{"compound": "β-gallium oxide", "space_group": "C2/m", "system": "nitrogen at an interstitial site (Nᵢ), net spin 0 μB at charge +3 and 1 μB at charge +2, in a metastable form at charge +3", "method": "r²SCAN", "remark": "the same atoms are lower as another defect; such values missed their lab check", "lattice relaxation energy in charge state +3, starting from the relaxed structure of charge state +2 [eV]": 1.21, "Huang–Rhys factor for lattice relaxation after the charge-state change +2 → +3, evaluated in charge state +3": 34, "ħΩ (charge +3, +3/+2 configuration coordinate) [meV]": 30, "lattice relaxation energy in charge state +2, starting from the relaxed structure of charge state +3 [eV]": 1.52, "Huang–Rhys factor for lattice relaxation after the charge-state change +3 → +2, evaluated in charge state +2": 37, "ħΩ (charge +2, +3/+2 configuration coordinate) [meV]": 36}
{"compound": "elementary step Al(CH₃)F* → Al(CH₃)* + F* on the Al-terminated (110) surface of γ-TiAl", "method": "optB88-vdW//rev-vdW-DF2", "remark": "this method puts whole depositions too far uphill", "ΔE_rxn (species adsorbed separately) [eV]": 0.31}
{"compound": "Si-N bond breaking by acid hydrolysis (H₃O⁺ in water, Si3N4 cluster model Si(NH₂)(OH)₂-NHSiH₃)", "system": "3 further explicit waters, etchant at 1 mol/L, associative path", "method": "LC-ωPBE-D3(BJ)/SMD//B3LYP-D4", "remark": "this method missed its lab check", "free energy of the Si–N bond-breaking transition state TS4 relative to the isolated reactants at 25 °C [kJ mol⁻¹]": -24.8, "ΔGPC relative to isolated reactants (T = 25 °C) [kJ mol⁻¹]": -54.5}
{"compound": "Si(100)-(2×1):H with one H per dimer atom", "system": "reaction Mo(MeCp)(CO)2(NO) → MoC8H7NO3* (in which the surface's Si-Si bond parts; Mo(MeCp)(CO)2(NO) = dicarbonyl(methylcyclopentadienyl)(nitrosyl)molybdenum), 1.18 nm² cell", "method": "HSE06-D3(BJ)//r2SCAN+rVV10", "remark": "r2SCAN+rVV10 missed its lab check on barriers; a higher saddle may lie on the way", "reaction barrier from the adsorbed state [eV]": 2.66, "transition-state energy referenced to the reactants at infinite separation [eV]": 1.96}
{"compound": "reaction Ir(acac)* → Ir(CH3C(O)CHC(CH2)O)* + H* on Si-terminated IrSi(011) (axes b < a < c)", "system": "acac: acetylacetonate", "method": "r2SCAN+rVV10//rev-vdW-DF2", "remark": "this method puts whole depositions too far uphill", "ΔE_rxn (species adsorbed separately) [eV]": -0.29}
{"compound": "one Se atom on defective freestanding ML h-BN (single V_N)", "system": "the relaxed defect's two sides differ, and one is called the upper", "method": "HSE06-D3(BJ) on r2SCAN+rVV10 geometries", "remark": "barely checked against measurements", "binding energy at the most stable site (relative to the free atom, positive if bound) [eV]": 5.03, "energy relative to an adatom on the pristine sheet (at its deepest site) [eV]": -4.55}
{"compound": "gaseous MoHCp(CO)3", "system": "10 Pa in 100 Pa of N2", "method": "unimolecular rate theory on ωB97M(2)//PBE0-D3(BJ)", "remark": "the same calculation in ωB97M-V missed its lab check on main-group rates; a ground state's spin is unsure", "log₁₀ k_uni,tot (s⁻¹), upper bound for one-step decomposition at T = 100 °C": -12.3, "log₁₀ k_uni,tot (s⁻¹), upper bound for one-step decomposition at T = 200 °C": -6.0, "log₁₀ k_uni,tot (s⁻¹), upper bound for one-step decomposition at T = 300 °C": -1.8, "log₁₀ k_uni,tot (s⁻¹), upper bound for one-step decomposition at T = 400 °C": 1.1, "lower-limit temperature for total one-step unimolecular decomposition at 0.01 s⁻¹ [°C]": 295}
{"compound": "OH-terminated m-HfO₂(1̄11) (terminal OH: 2.3 nm⁻², bridging OH: 2.3 nm⁻²)", "system": "C atom (bonded to O and Co) of intact adsorbed CoCp(CO)2, coverage 0.76 per nm²", "method": "r2SCAN ΔSCF on r2SCAN+rVV10 geometries", "remark": "its lab check passed, but had no case like this; a bond of the surface opens; less sure, as electrons probably drifted into a level that the hole pulls down", "binding energy Eb of the carbon 1s level with respect to the vacuum level of the surface without adsorbates (calibrated to one measured line) [eV]": 291.58}
{"compound": "Al₂O₃(0001) (α phase, clean surface)", "system": "C atom (bonded to N and 2 C; C-N 1.35 Å, C-C 1.40 to 1.41 Å) of intact adsorbed benzotriazole, coverage 0.73 per nm²", "method": "PBEsol ΔSCF on r2SCAN+rVV10 geometries", "remark": "not checked against measurements", "core-level C 1s binding-energy shift (relative to C bonded to N and 2 C in gaseous benzotriazole, 1.36, 1.39 and 1.41 Å from its heavy neighbours) [eV]": -0.52}
{"compound": "gaseous SF2Cl", "system": "name: chlorodifluorosulfur", "method": "ωB97M-V without VV10//ωB97X-D3(BJ)", "remark": "not checked against measurements", "isotropic static electronic polarizability [Å3]": 6.67}
{"compound": "PrScO₃ (praseodymium scandate)", "space_group": "Pnma", "method": "r2SCAN+rVV10 with PBEsol's Born charges and ε∞", "εs (at 0 K)": 24.1}
{"compound": "Pt (platinum)", "space_group": "Fm3̄m", "system": "one chlorine atom captured by a single vacancy, Cl next to 9 Pt, including the vacancy's formation, Cl taken from Cl2 gas", "method": "RPBE on rescaled r2SCAN geometries", "remark": "not checked against measurements; run without spin, though r2SCAN would give the crystal moments", "solution energy without ZPE correction [eV]": 2.84, "solution energy with zero-point vibrational energy (ZPVE) evaluated at the r2SCAN level [eV]": 2.86}
{"compound": "*CH₂NH → *CH₂N + *H over Ru(101̄1)", "method": "RPBE//rev-vdW-DF2", "remark": "not checked against measurements", "ΔE_rxn (species adsorbed separately) [eV]": -0.32}
{"compound": "TiN(111)–Hf₀.₅Zr₀.₅O₂–TiN(111) sandwich structure with Hf₀.₅Zr₀.₅O₂ in the orthorhombic phase", "system": "mean line of the regular Ti atoms inside the electrode in a stack", "method": "LAK ΔSCF on r2SCAN geometries", "remark": "one small model of the interface", "BE(Ti 2p3/2) from the Fermi level after calibration against a single measured line [eV]": 454.98}
{"compound": "Rh adatom on a free-standing 1T-PtSe₂ monolayer with a nearest-neighbour Se divacancy across the layer, one vacancy in the top and one in the bottom face", "method": "r2SCAN+rVV10", "remark": "not checked against measurements; leaving the opening costs more", "through-sheet diffusion barrier from where the atom lands [eV]": 1.37}
{"compound": "vitreous SiO₂", "system": "reaction Si-O + HBr → Si-Br + H-O of one molecule with one Si-O bond, lowest found in a search over such bonds", "method": "r2SCAN on r2SCAN+rVV10 geometries", "remark": "barely checked against measurements; a learned potential made the glass; probably about 0.2 eV too low, to judge by coupled cluster on molecules", "ΔE‡ (relative to the separated gas molecule and glass) [eV]": 0.88}
{"compound": "isolated neutral Ni–Sb atom pair", "system": "lowest electronic state found, relative to the separate atoms", "method": "scalar-relativistic LDA", "remark": "not checked against measurements", "two-body interaction energy at 0.3 Å separation [eV]": 8836.1, "two-body interaction energy at 0.35 Å separation [eV]": 5939.9, "two-body interaction energy at 0.4 Å separation [eV]": 4149.3, "two-body interaction energy at 0.45 Å separation [eV]": 2980.8, "two-body interaction energy at 0.5 Å separation [eV]": 2127.5, "two-body interaction energy at 0.6 Å separation [eV]": 1131.8}
{"compound": "amorphous InGaZnO4 of low density (5.53 g/cm³)", "system": "Ga atom (with a share of the trapped electrons; neighbours O at 1.84, 1.92 and 1.92 Å; nearest metal Zn at 2.51 Å; 1.67 Å from the defect) at an O vacancy (charge 0; the missing O was bonded to 1 In, 2 Ga and 1 Zn; nearest metals Ga at 1.7 Å, Zn at 1.8 Å, In at 2.4 Å, Ga at 2.5 Å and Ga at 3.4 Å)", "method": "r²SCAN", "remark": "a learned potential made the glass", "increase in s-electron count within the atomic sphere relative to the same atom without the defect": 0.09}
{"compound": "gaseous Zn(OH)(iPr-amd)", "system": "name: (N,N'-diisopropylacetamidinato)(hydroxo)zinc", "method": "binary-encounter-Bethe (BEB) theory on Hartree-Fock orbitals with an ωB97M-V threshold", "remark": "not checked against measurements", "total electron-impact ionization cross section Q_ion(50 eV) [Å²]": 25.3, "total electron-impact ionization cross section Q_ion(70 eV) [Å²]": 27.5, "total electron-impact ionization cross section Q_ion(100 eV) [Å²]": 27.4, "total electron-impact ionization cross section Q_ion(200 eV) [Å²]": 22.6, "total electron-impact ionization cross section Q_ion(500 eV) [Å²]": 13.8, "total electron-impact ionization cross section Q_ion(1000 eV) [Å²]": 8.54}
{"compound": "WAl₅", "space_group": "P6₃22", "system": "(0001) face, outer planes as cut: Al3/Al2W/Al3/Al2W at depths of 0.0/2.2/4.4/6.6 Å", "method": "RPBE//rev-vdW-DF2", "remark": "not checked against measurements", "surface energy per unit area (at mid-range chemical potentials) [J/m^2]": 1.12}
{"compound": "gaseous AlBr3(thf)⁺", "system": "doublet, cation of: tribromo(tetrahydrofuran)aluminium", "method": "ωB97X-D3(BJ)", "maximum Hirshfeld spin population on a single Br atom": 0.49, "Hirshfeld spin population on the tetrahydrofuran ligand": 0.00}
{"compound": "gas-phase reaction CoCp(CO)(NH3) → CoCp(CO) + NH3", "method": "CCSD(T)//PBE0-D3(BJ)", "remark": "a ground state's spin is unsure; a large T1 diagnostic", "ΔH_diss(298 K) of the bond [kJ mol⁻¹]": 50.8}
{"compound": "amorphous Ga-Zn oxide (Ga:Zn = 5:1)", "system": "Zn atom (bonded to 4 O at 1.92 to 2.05 Å), defect-free, quenched sample 2", "method": "r²SCAN", "remark": "such values missed their lab check; a learned potential made the glass", "QCC C_Q for Zn-67 [MHz]": 44.0, "η (EFG)": 0.18}
{"compound": "free-standing (1̄01) slab of monoclinic (P21/c) ZrO₂ with 8 cation layers", "system": "with 1 × (3 O replaced by 2 N) on each face per 35 Å² cell", "method": "r2SCAN+rVV10", "remark": "not checked against measurements", "Δd_1,2/d_bulk (cation layers counted from the surface, average of both surfaces) [%]": -18.7, "Δd_2,3/d_bulk (cation layers counted from the surface, average of both surfaces) [%]": -2.6, "Δd_3,4/d_bulk (cation layers counted from the surface, average of both surfaces) [%]": 4.5, "Δd_4,5/d_bulk (cation layers counted from the surface, average of both surfaces) [%]": -0.4}